AM05 gives scandium aluminum oxide (Sc3AlO6) in #148 a calculated band gap of 4.43 eV.

HSE03 predicts that rubidium cerium sulfide (RbCeS2) in #166 has a calculated band gap of 2.77 eV.

r2SCAN+SOC predicts that intermetallic Ca2AgCd in #123 has a calculated band gap of 0.00 eV.

PBEsol+SOC gives BaSrCrTaO6 in F-43m (remark: not the ground state) a calculated band gap of 0.76 eV.

HISS predicts that C15 TaV2 in #227 (-2% uniaxial strain along [110]) has a calculated band gap of 0.00 eV. Measurements on unstrained TaV2 (C-15, Fd-3m) find a band gap of 0 eV (a metal, no gap).

r2SCAN+D3(BJ) gives Y2H2SeS3 in #6 (-0.75% uniaxial strain along [010]) a calculated band gap of 2.29 eV.

HISS predicts that FeIr7 in Fm-3m (at 20 GPa) (remark: not the ground state) has a calculated band gap of 0.00 eV.

HSE06 predicts that silver rhodium sulfide (AgRhS2) in #160 has a calculated band gap of 1.61 eV.